DD-r²SCAN run on wurtzite beryllia (P63mc, #186), F–H complex (F_{O}–H_{i}), charge-state-specific ground-state geometry (remark: the pair may not be bound; not checked against measurements) finished: defect relaxation volume in charge state +2 at EF = E_VBM = 7.1 Å³, V_rel (q = +2, EF = CBM) = 23.4 Å³, slope of defect formation energy vs. (001) biaxial tensile strain, charge state +2, Fermi level at VBM = -41 meV/%, strain derivative of the defect formation energy for uniaxial stress along [100] (tensile strain positive), charge state +2, EF at the VBM, minimum over defect orientations = -29 meV/%, formation energy change per unit tensile strain under [100] uniaxial stress, highest value over orientations, q = +2, EF at the valence band maximum = -9 meV/%
r²SCAN+rVV10 run on Ru (0001), bare, reaction [C2H5S]* + HfCp(NMe2)3 → NMe2* + [C2H5S]Hf(C5H5)(NMe2)2 (HfCp(NMe2)3 = (cyclopentadienyl)tris(dimethylamido)hafnium) at a full inhibitor layer of ethanethiol (bound by EtSH → C2H5S* + ½ H2; 6.3 per nm²), 1.57 nm² supercell (remark: not checked against measurements; a structure isn't fully relaxed; an inhibitor lifts off the surface, over an unknown barrier; from a constrained structure, not a true saddle) finished: ΔETS (vs. separated reactants) = 4.86 eV, activation energy from the adsorbed state = 5.59 eV